Computed values

## TiW (Pmm2)
GGA-PBEsol results
electron-phonon coupling constant λ: 0.591
electrons' mean free path at 300 K: 2.140 nm

## Zr6InSi (Pm-3)
GGA-PBEsol results
remark: doubtful
electron-phonon coupling constant λ: 1.008
electrons' mean free path at 300 K: 1.262 nm

## ordered W0.625Mo0.375 (Pm)
r2SCAN meta-GGA results
electron-phonon coupling constant λ: 0.283
electrons' mean free path at 300 K: 10.13 nm

## cubic BaNbO3
r2SCAN meta-GGA results
electron-phonon coupling constant λ: 0.216
electrons' mean free path at 300 K: 15.45 nm